Simulation summary

Q: What does DFT (r2SCAN) give for monoclinic La8Ni2Ru [C2/m]?
A: The formation energy is -0.14 eV per atom.

Task: estimate the DFT (r2SCAN) result for Y4CO2N [I4/mmm].
Answer: rigidity modulus 116 GPa, tensile modulus 280 GPa, Poisson ratio 0.20, ρ 5.85 g/cm3, modulus of hydrostatic compression 157 GPa and universal elastic anisotropy index 0.04